{"formula": "Mn2Ge", "sg": "P63/mmc", "xc": "r²SCAN", "V/N [Å³ per atom]": 14.4}
{"formula": "monoclinic YMnCrO5", "sg": "P21/c, No. 14", "xc": "r²SCAN+U", "average atomic basin volume of yttrium from Bader analysis [Å^3]": 12.0, "average atomic basin volume of manganese from Bader analysis [Å^3]": 8.7, "average atomic basin volume of chromium from Bader analysis [Å^3]": 6.8, "average atomic basin volume of oxygen from Bader analysis [Å^3]": 12.1}
{"formula": "hexagonal Hf3Rh2Ga3", "sg": "P-62m, No. 189", "xc": "r²SCAN", "Hf 5d projected DOS at the Fermi level (states/eV per Hf atom)": 0.56, "Rh 4d projected DOS at the Fermi level (states/eV per Rh atom)": 0.34, "Ga 4s projected DOS at the Fermi level (states/eV per Ga atom)": 0.033, "Ga 4p projected DOS at the Fermi level (states/eV per Ga atom)": 0.30}
{"formula": "K3MgNp2O9", "sg": "P3m1", "xc": "r²SCAN+U", "minimum neptunium–oxygen bond distance d_min [Å]": 1.96, "minimum magnesium–oxygen bond distance d_min [Å]": 2.10, "minimum potassium–oxygen bond distance d_min [Å]": 2.88}
{"formula": "monoclinic CaNiF4", "sg": "C2/c, No. 15", "xc": "r²SCAN+U", "3d orbital population per Ni atom (occupied states)": 8.1, "occupied Ni 3d band center relative to the valence band maximum [eV]": -1.77, "2p orbital population per F atom (occupied states)": 5.8, "occupied F 2p band center relative to the valence band maximum [eV]": -2.68}
{"formula": "LaAu2Si", "sg": "Cmcm", "xc": "r²SCAN", "ρλ along the worst axis [×10⁻¹⁶ Ω m²]": 22.5}
{"formula": "monoclinic C14H18CuIN4S2", "sg": "C2/c, No. 15", "xc": "r²SCAN+rVV10 shifted to the HSE06 gap", "E_onset (direct absorption, α = 1/μm) [eV]": 3.31, "theoretical absorption onset relative to the band gap [eV]": 0.00, "E_onset (direct absorption, α = 10/μm) [eV]": 3.39, "absorption coefficient at 589 nm from direct transitions [per μm]": 0.00, "ideal PCE at 0.5 μm absorber thickness (direct transitions only) [%]": 2.1}
{"formula": "tetragonal Sn5AsTe4", "sg": "I4, No. 79", "case": "119Sn Mössbauer resonance", "xc": "r²SCAN+rVV10", "mean IS (vs. CaSnO3 or SnO2) [mm/s]": 3.22}
{"formula": "rhombohedral Mn2Pd4InSb", "sg": "R-3m, No. 166", "xc": "r²SCAN", "minimum manganese–palladium bond distance d_min [Å]": 2.74, "minimum palladium–antimony bond distance d_min [Å]": 2.75, "minimum palladium–indium bond distance d_min [Å]": 2.78}
{"formula": "monoclinic Na2CS3", "sg": "C2/c, No. 15", "xc": "HSE", "theoretical electronic band gap [eV]": 2.21}
{"formula": "tetragonal U2Co2Al", "sg": "P4/mbm, No. 127", "xc": "r²SCAN", "hyperbolic window width [eV]": 0.00, "average imaginary part of the interband relative permittivity (800–2500 nm)": 57}
{"formula": "monoclinic AgOs2O2Br6", "sg": "Cm, No. 8", "xc": "r²SCAN+rVV10", "Ag 4d projected DOS at the Fermi level (states/eV per Ag atom)": 0.19, "Os 5d projected DOS at the Fermi level (states/eV per Os atom)": 1.10, "O 2p projected DOS at the Fermi level (states/eV per O atom)": 0.23, "Br 4p projected DOS at the Fermi level (states/eV per Br atom)": 0.41}
{"formula": "tetragonal C5H12N8O8", "sg": "I-4, No. 82", "xc": "r²SCAN+rVV10", "Pugh's ratio B/G": 1.80, "longitudinal speed of sound [km/s]": 4.31, "transverse sound velocity [km/s]": 2.43, "Debye-averaged speed of sound [km/s]": 2.71, "θD [K]": 398, "minimum lattice thermal conductivity [W/(m·K)]": 1.2}
{"formula": "orthorhombic K2AgP", "sg": "Cmcm, No. 63", "xc": "r²SCAN+rVV10", "Pugh's ratio B/G": 1.95, "longitudinal speed of sound [km/s]": 3.75, "transverse sound velocity [km/s]": 2.07, "Debye-averaged speed of sound [km/s]": 2.30, "θD [K]": 227, "minimum lattice thermal conductivity [W/(m·K)]": 0.48}
{"formula": "monoclinic LiWF5", "sg": "C2/c, No. 15", "xc": "r²SCAN+U", "energy above the convex hull [meV per atom]": 11, "density ρ [g/cm³]": 4.83}
{"formula": "hexagonal Ca2Pt6Si3", "sg": "P-62m, No. 189", "xc": "r²SCAN", "lightness (L*)": 76, "color coordinate a*": 4, "CIE 1976 b* coordinate": 0.00, "CIE 1976 a,b chroma": 4}
{"formula": "Pd14PtCu", "sg": "Amm2", "xc": "r²SCAN", "size of the spin moment per platinum atom with spin-orbit interaction included [Bohr magnetons]": 0.36, "spin contribution to the total magnetic moment with SOC [μB per formula unit]": 5.08}
{"formula": "NaSeF5", "sg": "Pnma", "xc": "r²SCAN", "4p orbital population per Se atom (occupied states)": 1.7, "occupied Se 4p band center relative to the valence band maximum [eV]": -5.37, "2p orbital population per F atom (occupied states)": 5.5, "occupied F 2p band center relative to the valence band maximum [eV]": -2.77}
{"formula": "MnTaWO6", "sg": "P42nm", "xc": "r²SCAN+U", "formation energy per atom [eV per atom]": -2.56}
{"formula": "orthorhombic Ca6Zn5In", "sg": "Cmmm, No. 65", "xc": "r²SCAN", "formation energy per atom [eV per atom]": -0.29}
{"formula": "monoclinic TaW8Mo3", "sg": "C2/m, No. 12", "xc": "r²SCAN", "Ta 5d projected DOS at the Fermi level (states/eV per Ta atom)": 0.30, "W 5d projected DOS at the Fermi level (states/eV per W atom)": 0.28, "Mo 4d projected DOS at the Fermi level (states/eV per Mo atom)": 0.31}
{"formula": "Sr3Pt4In4", "sg": "Immm", "xc": "r²SCAN", "hyperbolic window width [eV]": 0.00, "average imaginary part of the interband relative permittivity (800–2500 nm)": 34}
{"formula": "rhombohedral Hf8CN4", "sg": "R-3m, No. 166", "xc": "r²SCAN", "theoretical band gap including spin-orbit coupling [eV]": 0.00}
{"formula": "orthorhombic Ba4PHS2", "sg": "Imma, No. 74", "xc": "r²SCAN+rVV10", "hole effective mass along [100] [mₑ]": 0.37, "mh* along b [mₑ]": 1.0, "hole effective mass along [001] [mₑ]": 6.1}
{"formula": "orthorhombic TlCuNpSe3", "sg": "Cmcm, No. 63", "xc": "r²SCAN+rVV10", "energy separation to the next valence band of the same spin [eV]": 0.04}
{"formula": "tetragonal RbYS4", "sg": "P4/nbm, No. 125", "xc": "r²SCAN", "Pugh's ratio B/G": 1.73, "longitudinal speed of sound [km/s]": 4.83, "transverse sound velocity [km/s]": 2.76, "Debye-averaged speed of sound [km/s]": 3.07, "θD [K]": 315, "minimum lattice thermal conductivity [W/(m·K)]": 0.68}
{"formula": "cubic CdSe", "sg": "Fm-3m, No. 225", "xc": "r²SCAN", "interband contribution to ε2 at 0.5 eV": 0.00, "interband contribution to ε2 at 0.75 eV": 0.00, "interband contribution to ε2 at 1 eV": 0.00, "interband contribution to ε2 at 1.25 eV": 0.00, "interband contribution to ε2 at 1.5 eV": 0.15, "interband contribution to ε2 at 2 eV": 1.2}
{"formula": "orthorhombic TlCuPu2S4", "sg": "Cmcm, No. 63", "xc": "r²SCAN", "magnetic moment per atom [μ_B/atom]": 0.00}
{"formula": "orthorhombic MgPtSi", "sg": "Pnma, No. 62", "xc": "r²SCAN", "optical reflectivity R at 450 nm [%]": 50, "optical reflectivity R at 550 nm [%]": 60, "optical reflectivity R at 633 nm [%]": 66, "optical reflectivity R at 650 nm [%]": 67}
{"formula": "monoclinic ordered Sn3AsSe1.5S0.5", "sg": "C2/m, No. 12", "xc": "r²SCAN+rVV10", "Drude plasma frequency [eV]": 3.99, "Fermi-surface rms average of vF [×10⁵ m/s]": 6.23, "λ × ρ0 [×10⁻¹⁶ Ω m²]": 21.1, "minimum unscreened plasma frequency [eV]": 3.41, "largest principal plasma frequency [eV]": 4.27, "resistivity × MFP along the best axis [×10⁻¹⁶ Ω m²]": 19.0}
{"formula": "tetragonal ScZr2Cu3", "sg": "P4/mmm, No. 123", "xc": "r²SCAN", "mean net atomic charge of Sc from Bader analysis [e]": 1.49, "mean net atomic charge of Zr from Bader analysis [e]": 1.25, "mean net atomic charge of Cu from Bader analysis [e]": -1.33}
{"formula": "Ag2Zn3Al", "sg": "C2/m", "xc": "r²SCAN", "Drude plasma frequency [eV]": 6.63, "Fermi-surface rms average of vF [×10⁵ m/s]": 9.85, "λ × ρ0 [×10⁻¹⁶ Ω m²]": 11.9, "minimum unscreened plasma frequency [eV]": 6.06, "largest principal plasma frequency [eV]": 7.03, "resistivity × MFP along the best axis [×10⁻¹⁶ Ω m²]": 9.84}